Computed values

a W₂NbZrN₄(112̄0) slab (space group P6̄m2, no. 187) (5.9 Å thick film) was studied in DFT-HSE06 (remark: doubtful: it includes the strain energy of another functional's geometry), where its γ_surf equals 2.18 J/m^2.